| Compound | Symmetry | Case | Theory | Elastic constant C44 [GPa] | Poisson's ratio (Hill average) | Longitudinal speed of sound in a polycrystal [km/s] | Transverse speed of sound in a polycrystal [km/s] | Elastic Debye temperature [K] |
|---|---|---|---|---|---|---|---|---|
| hexagonal Ru$_{6}$HfGe$_{4}$ | P$\bar{6}$m2 | - | PET-OMat-S (machine-learned potential) | 89.36 | 0.351 | 5.282 | 2.529 | 340.7 |
| tetragonal Zn$_{4}$S$_{3}$Se | P$\bar{4}$m2 | - | Stillinger-Weber (force field) | 30.20 | 0.349 | 5.179 | 2.491 | 304.1 |
| trigonal CdHgZnSe$_{3}$ | P3m1 | - | Stillinger-Weber (force field) | 21.21 | 0.306 | 3.738 | 1.976 | 221.8 |
| MnCo2Al3 | P4/mmm | - | SevenNet-l3i5 (machine-learned potential) | 117.8 | 0.317 | 7.055 | 3.655 | 527.9 |
| rhombohedral CrB$_{3}$ | R$\bar{3}$m | in the MoB$_{3}$ lattice | SevenNet-0 (machine-learned potential) | 48.48 | 0.187 | 6.732 | 4.176 | 653.1 |
| hexagonal NbIr$_{2}$ | P6/mmm | - | MACE-MPA-0 (machine-learned potential) | 29.61 | 0.404 | 4.614 | 1.853 | 249.6 |
| trigonal Zr$_{3}$Co$_{2}$NiSi$_{3}$ | P3m1 | - | MACE-MPA-0 (machine-learned potential) | 31.76 | 0.381 | 5.532 | 2.425 | 318.5 |
| trigonal ZrMoSiC$_{3}$ | P3m1 | - | PET-OMat-S (machine-learned potential) | 40.12 | 0.367 | 6.694 | 3.071 | 435.3 |